Simulation summary

PBEsol gives a (010)-oriented CoPt2Ni3 surface (Cm) (film 5.3 angstroms in thickness) (remark: doubtful: the cells may differ in a second way, such as a distortion that only some of them made, so their differences needn't come from the stated change) a net magnetization of 0.80 μB/atom.

PBEsol+DMFT gives a (0001)-oriented Ba3CrN3 surface (P6_3/m) (film 5.4 angstroms in thickness) a highest long-lived on-site d-electron moment in the paramagnetic (PM) phase of 0.000 μ_B and a highest instantaneous on-site magnetic moment of the d electrons of 1.669 μ_B.

r2SCAN+D3(BJ)-ATM gives the (101) surface of Ti5Se4 (I4/m) (9.7 Å film) a calculated bandgap of 0.00 eV.

r2SCAN+D3(BJ)-ATM gives a neutral Ca vacancy (12-fold site) in Ca3Pt2Rh2Ge4 (Immm) (33-atom cell, from the pure elements) (remark: doubtful: it includes the strain energy of another functional's geometry) a formation energy of 3.79 eV.